Computed values

Na2CuFeF7 in No. 9
functional: r²SCAN+U shifted to the HSE06 gap
static refractive index n(0): 1.46
ε_inf: 2.14
refractive index n (λ = 589 nm): 1.48
optical anisotropy Δn in the long-wavelength limit: 0.028
double refraction for 589 nm light: 0.032
ν_d: 42

Na2CaMgBi2 in No. 26
functional: r²SCAN+rVV10 shifted to the HSE06 gap
static refractive index n(0): 3.35
ε_inf: 11.2
refractive index n (λ = 589 nm): 4.23
optical anisotropy Δn in the long-wavelength limit: 0.108
double refraction for 589 nm light: 0.203
absorption threshold for vertical transitions at α = 1 μm⁻¹: 0.87 eV

C10H4O2S2 in No. 14
functional: r²SCAN+rVV10 shifted to the HSE06 gap
static refractive index n(0): 2.07
ε_inf: 4.27
refractive index n (λ = 589 nm): 2.24
optical anisotropy Δn in the long-wavelength limit: 0.479
double refraction for 589 nm light: 0.576
absorption threshold for vertical transitions at α = 1 μm⁻¹: 2.72 eV

Ag2S3 in No. 43
functional: r²SCAN+rVV10 shifted to the HSE06 gap
static refractive index n(0): 2.59
ε_inf: 6.71
refractive index n (λ = 589 nm): 2.88
optical anisotropy Δn in the long-wavelength limit: 0.401
double refraction for 589 nm light: 0.525
absorption threshold for vertical transitions at α = 1 μm⁻¹: 1.78 eV

SrLaAsO in No. 26
functional: r²SCAN+rVV10 shifted to the HSE06 gap
static refractive index n(0): 2.69
ε_inf: 7.25
refractive index n (λ = 589 nm): 2.94
optical anisotropy Δn in the long-wavelength limit: 0.300
double refraction for 589 nm light: 0.483
absorption threshold for vertical transitions at α = 1 μm⁻¹: 1.02 eV

Rb4OIBr in No. 63
functional: r²SCAN+rVV10 shifted to the HSE06 gap
static refractive index n(0): 1.66
ε_inf: 2.76
refractive index n (λ = 589 nm): 1.71
optical anisotropy Δn in the long-wavelength limit: 0.030
double refraction for 589 nm light: 0.053
absorption threshold for vertical transitions at α = 1 μm⁻¹: 2.48 eV

AmSi2O2N2 in P1
functional: r²SCAN shifted to the HSE06 gap
static refractive index n(0): 2.14
ε_inf: 4.58
refractive index n (λ = 589 nm): 2.49
optical anisotropy Δn in the long-wavelength limit: 0.332
double refraction for 589 nm light: 0.871
absorption threshold for vertical transitions at α = 1 μm⁻¹: 1.56 eV

C7H5ClO2Ru in P21/c
functional: r²SCAN+rVV10 shifted to the HSE06 gap
static refractive index n(0): 1.85
ε_inf: 3.41
refractive index n (λ = 589 nm): 1.89
optical anisotropy Δn in the long-wavelength limit: 0.146
double refraction for 589 nm light: 0.171
ν_d: 27

Li8PuO6 in No. 148
functional: r²SCAN shifted to the HSE06 gap
static refractive index n(0): 1.74
ε_inf: 3.02
refractive index n (λ = 589 nm): 1.76
optical anisotropy Δn in the long-wavelength limit: 0.060
double refraction for 589 nm light: 0.067
ν_d: 47

Tl3La2US6 in No. 12
functional: r²SCAN+rVV10 shifted to the HSE06 gap
static refractive index n(0): 2.69
ε_inf: 7.22
refractive index n (λ = 589 nm): 2.38
optical anisotropy Δn in the long-wavelength limit: 0.156
double refraction for 589 nm light: 0.693
absorption threshold for vertical transitions at α = 1 μm⁻¹: 1.54 eV

SrICl in No. 11
functional: r²SCAN shifted to the HSE06 gap + SOC
static refractive index n(0): 1.81
ε_inf: 3.28
refractive index n (λ = 589 nm): 1.85
optical anisotropy Δn in the long-wavelength limit: 0.033
double refraction for 589 nm light: 0.040
ν_d: 29

LiBa2Cu3O6 in Fmmm
functional: r²SCAN shifted to the HSE06 gap
static refractive index n(0): 2.14
ε_inf: 4.59
refractive index n (λ = 589 nm): 2.44
optical anisotropy Δn in the long-wavelength limit: 0.150
double refraction for 589 nm light: 0.268
absorption threshold for vertical transitions at α = 1 μm⁻¹: 2.11 eV

Rb3KS2 in No. 115
functional: r²SCAN+rVV10 shifted to the HSE06 gap
static refractive index n(0): 1.77
ε_inf: 3.14
refractive index n (λ = 589 nm): 1.85
optical anisotropy Δn in the long-wavelength limit: 0.000
double refraction for 589 nm light: 0.001
ν_d: 13

Li4RaN2 in No. 141
functional: r²SCAN shifted to the HSE06 gap
static refractive index n(0): 2.49
ε_inf: 6.22
refractive index n (λ = 589 nm): 2.79
optical anisotropy Δn in the long-wavelength limit: 0.237
double refraction for 589 nm light: 0.323
absorption threshold for vertical transitions at α = 1 μm⁻¹: 1.48 eV

KZnInBr4 in No. 11
functional: r²SCAN+rVV10 shifted to the HSE06 gap
static refractive index n(0): 1.95
ε_inf: 3.81
refractive index n (λ = 589 nm): 2.02
optical anisotropy Δn in the long-wavelength limit: 0.072
double refraction for 589 nm light: 0.086
ν_d: 18

MgSn2O5 in No. 63
functional: r²SCAN shifted to the HSE06 gap
static refractive index n(0): 1.82
ε_inf: 3.32
refractive index n (λ = 589 nm): 1.85
optical anisotropy Δn in the long-wavelength limit: 0.038
double refraction for 589 nm light: 0.039
ν_d: 34

C10H9FN2O4 in No. 2
functional: r²SCAN+rVV10 shifted to the HSE06 gap
static refractive index n(0): 1.83
ε_inf: 3.33
refractive index n (λ = 589 nm): 1.91
optical anisotropy Δn in the long-wavelength limit: 0.521
double refraction for 589 nm light: 0.665
ν_d: 11

La3BO3N2 in Pnma
functional: r²SCAN shifted to the HSE06 gap
static refractive index n(0): 2.23
ε_inf: 4.97
refractive index n (λ = 589 nm): 2.31
optical anisotropy Δn in the long-wavelength limit: 0.065
double refraction for 589 nm light: 0.092
absorption threshold for vertical transitions at α = 1 μm⁻¹: 3.17 eV

K2NbOF5 in No. 79
functional: r²SCAN shifted to the HSE06 gap
static refractive index n(0): 1.51
ε_inf: 2.27
refractive index n (λ = 589 nm): 1.52
optical anisotropy Δn in the long-wavelength limit: 0.107
double refraction for 589 nm light: 0.115
ν_d: 57

Cs2NaPO4 in No. 11
functional: r²SCAN shifted to the HSE06 gap
static refractive index n(0): 1.64
ε_inf: 2.70
refractive index n (λ = 589 nm): 1.66
optical anisotropy Δn in the long-wavelength limit: 0.007
double refraction for 589 nm light: 0.008
ν_d: 62

Sr2PtHfO6 in Fm-3m
functional: r²SCAN shifted to the HSE06 gap
static refractive index n(0): 2.12
ε_inf: 4.48
refractive index n (λ = 589 nm): 2.17
ν_d: 32
absorption threshold for vertical transitions at α = 1 μm⁻¹: 4.12 eV
calculated excess of the optical onset over the energy gap: 0.38 eV

Ca3Si4 in No. 176
functional: r²SCAN shifted to the HSE06 gap
static refractive index n(0): 4.26
ε_inf: 18.2
refractive index n (λ = 589 nm): 4.23
optical anisotropy Δn in the long-wavelength limit: 0.081
double refraction for 589 nm light: 0.127
absorption threshold for vertical transitions at α = 1 μm⁻¹: 0.84 eV

Rb2NpO2F4 in No. 12
functional: r²SCAN shifted to the HSE06 gap
static refractive index n(0): 1.58
ε_inf: 2.50
refractive index n (λ = 589 nm): 1.59
optical anisotropy Δn in the long-wavelength limit: 0.165
double refraction for 589 nm light: 0.170
ν_d: 64

Rb2AgYF6 in P21/c
functional: r²SCAN shifted to the HSE06 gap
static refractive index n(0): 1.48
ε_inf: 2.19
refractive index n (λ = 589 nm): 1.49
optical anisotropy Δn in the long-wavelength limit: 0.001
double refraction for 589 nm light: 0.001
ν_d: 81